Computed values

O vacancy with 2 N in place of 2 O beside it near the interface of amorphous SiO2 on β-Ga2O3(-201), distance into β-Ga2O3 from interface 1: 1.0 Å / HSE06 (remark: one site in one model; a metastable level; involves a charge at which two N have bonded as N2 or its anion; the defect moves or rebonds away from this site; includes a wider rearrangement of the stack; this method missed its lab check) / transition level above valence band of β-Ga2O3 (+4/+3): 2.33 eV / transition level above valence band of β-Ga2O3 (+3/+2): 2.32 eV
C on O's site with added H near the interface of amorphous Al2O3 on β-Ga2O3(-201), distance into β-Ga2O3 from interface 1: 0.8 Å / HISS (remark: one site in one model; the passivant doesn't stay bonded at the defect; the defect moves or rebonds away from this site; includes a wider rearrangement of the stack; an unsure charge correction; the same calculation in HSE06 missed its lab check) / transition level above valence band of β-Ga2O3 (+7/+5): 3.19 eV